{"compound": "Ag6HgBr8", "space_group": "Fm-3m", "method": "DFT-r2SCAN", "net magnetic moment [μB/atom]": 0.00}
{"compound": "Ba2Ta15O32", "space_group": "R-3", "method": "DFT-r2SCAN", "net magnetic moment [μB/atom]": 0.00}
{"compound": "Hf6C", "space_group": "P-31m", "method": "DFT-r2SCAN", "net magnetic moment [μB/atom]": 0.00}
{"compound": "Bi2S3", "space_group": "R-3m", "method": "HSE06+D3", "net magnetic moment [μB/atom]": 0.00}
{"compound": "Ba2MgH6", "space_group": "P-3m1", "method": "DFT-r2SCAN", "net magnetic moment [μB/atom]": 0.00}
{"compound": "LaMn2P2", "space_group": "I4/mmm", "method": "DFT-r2SCAN", "net magnetic moment [μB/atom]": 0.00}
{"compound": "HgMoO4", "space_group": "C2/c", "method": "DFT-r2SCAN", "net magnetic moment [μB/atom]": 0.00}
{"compound": "ordered MgSnAs1.5P0.5", "space_group": "C2", "method": "DFT-r2SCAN", "net magnetic moment [μB/atom]": 0.00}
{"compound": "Mg2ZrO4", "space_group": "P4_122", "method": "r2SCANh", "net magnetic moment [μB/atom]": 0.00}
{"compound": "HfZr2O", "space_group": "C2/c", "method": "DFT-r2SCAN", "net magnetic moment [μB/atom]": 0.00}
{"compound": "NbGeSb", "space_group": "P4/nmm", "method": "DFT-r2SCAN", "net magnetic moment [μB/atom]": 0.00}
{"compound": "Rb4HfS4", "space_group": "I-42m", "method": "r2SCAN+rVV10", "net magnetic moment [μB/atom]": 0.00}
{"compound": "CrVO4-type InPO4", "space_group": "Cmcm", "method": "DFT-r2SCAN", "net magnetic moment [μB/atom]": 0.00}
{"compound": "ikunolite (Bi4S3)", "method": "rev-vdW-DF2", "net magnetic moment [μB/atom]": 0.00}
{"compound": "Ti2Sn3O10", "space_group": "P2_1", "method": "DFT-r2SCAN", "net magnetic moment [μB/atom]": 0.00}
{"compound": "Ta3MnFe8", "space_group": "R3m", "method": "DFT-r2SCAN", "net magnetic moment [μB/atom]": 1.64}
{"compound": "LuWO4", "space_group": "P2/c", "method": "DFT-HSE06", "net magnetic moment [μB/atom]": 0.00}
{"compound": "Sr2YCu3O7", "space_group": "Pmmm", "method": "DFT-r2SCAN", "net magnetic moment [μB/atom]": 0.00}
{"compound": "Mg2MnF6", "space_group": "P-31m", "method": "DFT-r2SCAN", "net magnetic moment [μB/atom]": 0.00}
{"compound": "Ba2Au3Zn", "space_group": "Imm2", "method": "r2SCAN+rVV10", "net magnetic moment [μB/atom]": 0.00}
{"compound": "Ac3Al2Sn2", "space_group": "Immm", "method": "r2SCAN+rVV10", "net magnetic moment [μB/atom]": 0.00}
{"compound": "Cu2ZnSiTe4", "space_group": "I-4", "method": "HSEsol", "net magnetic moment [μB/atom]": 0.00}
{"compound": "KNd(SO4)2", "space_group": "P-1", "method": "r2SCAN+rVV10", "remark": "4f moments left out", "net magnetic moment [μB/atom]": 0.00}
{"compound": "Sc3FeC4", "space_group": "Immm", "method": "DFT-r2SCAN", "net magnetic moment [μB/atom]": 0.06}